InGaAlN$_{3}$ in #156, neutral Ga vacancy (VGa) (site 1 of 2), periodic cell with 36 atoms; PBEsol (remark: doubtful: the moment doesn't fit the electron count, so bands are partly filled on this k-mesh); total magnetization of the cell 2.169 μB; largest atomic spin magnetic moment 0.386 μB
SnSi5 in P3m1, Co substituting for Si (site 3 of 5), 1 in 20; PBE (remark: doubtful); total magnetization of the cell 0.015 μB; largest atomic spin magnetic moment 0.002 μB
MgZn$_{4}$O$_{5}$ in #8, neutral Zn vacancy (VZn) (site 3 of 4), periodic cell with 30 atoms; PBE; total magnetization of the cell 2 μB; largest atomic spin magnetic moment 0.245 μB
LuScB2O6 in R-3, Ca substituting for Lu, 1 in 4; PBE (remark: doubtful: the moment doesn't fit the electron count, so bands are partly filled on this k-mesh); total magnetization of the cell 0.792 μB; largest atomic spin magnetic moment 0.046 μB
Li2CuO2 in Immm, neutral Li-on-Cu antisite, 25-atom cell; r2SCAN+D4; total magnetization of the cell 3 μB; largest atomic spin magnetic moment 0.538 μB
MoWO$_{6}$ in #99, neutral Mo vacancy (VMo), periodic cell with 32 atoms; PBE (remark: doubtful: the moment doesn't fit the electron count, so bands are partly filled on this k-mesh); total magnetization of the cell 0.939 μB; largest atomic spin magnetic moment 0.144 μB
Na$_{2}$PtO$_{2}$ in #71, neutral antisite Na on the Pt sublattice (NaPt), 35-atom supercell at -1.2% (001) epitaxial strain; PBE; total magnetization of the cell 0.995 μB; largest atomic spin magnetic moment 0.190 μB
Si3Ge3N8 in Pm, C substituting for N (site 5 of 8), 12.5% C; PBEsol; total magnetization of the cell 1 μB; largest atomic spin magnetic moment 0.373 μB
TiSnSe4 in P3m1, Cr substituting for Sn, 1 in 4; r2SCAN+rVV10 (remark: doubtful: the moment doesn't fit the electron count, so bands are partly filled on this k-mesh); total magnetization of the cell 2.448 μB; largest atomic spin magnetic moment 2.829 μB
FeMg$_{3}$S$_{8}$ in #148, N incorporated on the S sublattice (NS) (next to 1 S), doped with 12.5% nitrogen; PBE (remark: doubtful); total magnetization of the cell 0.913 μB
AlTaO4 in I41md, neutral O vacancy (next to 2 Al and 1 Ta), 36-atom cell; PBEsol (remark: doubtful: the moment doesn't fit the electron count, so bands are partly filled on this k-mesh); total magnetization of the cell 1.106 μB; largest atomic spin magnetic moment 0.508 μB
Si$_{2}$CO$_{2}$, Ga incorporated on the Si sublattice (GaSi) in a sheet, substitution level 1/8; PBEsol (remark: doubtful); total magnetization of the cell 0.229 μB; largest atomic spin magnetic moment 0.026 μB
Rb2IrF6 in P-3m1, neutral F interstitial, 27-atom cell; PBE; total magnetization of the cell 2 μB; largest atomic spin magnetic moment 0.493 μB
Na$_{2}$TaNbO$_{6}$ in #146, Pb incorporated on the Na sublattice (PbNa) (site 2 of 2), substitution level 1/6; PBE (remark: doubtful); total magnetization of the cell 0.219 μB; largest atomic spin magnetic moment 0.082 μB
NiBrI in #160, Te incorporated on the I sublattice (TeI), substitution level 1/8; PBE+D3(BJ) (remark: doubtful: the moment doesn't fit the electron count, so bands are partly filled on this k-mesh); total magnetization of the cell 0.791 μB; largest atomic spin magnetic moment 1.237 μB
InGa$_{3}$Te$_{2}$Se$_{2}$ in #156, Pb incorporated on the Ga sublattice (PbGa) (next to 1 Ga and 3 Te), substitution level 1/12; LDA (remark: doubtful: the moment doesn't fit the electron count, so bands are partly filled on this k-mesh); total magnetization of the cell 0.520 μB; largest atomic spin magnetic moment 0.083 μB